Crystal & Symmetry & Theory & E_f [eV per atom] \\
\hline
HfPt5Sb2 & I4/mmm & DFT (r2SCAN) & -0.80 \\